Calculated properties

GGA-PBEsol run on MgZnGe2O6 (R3), +1.2% uniaxial strain along [11-20] finished: conduction-band effective mass = 0.27 mₑ
GGA-PBEsol run on tetragonal BaCaSn2O6 (No. 123) finished: conduction-band effective mass = 0.14 mₑ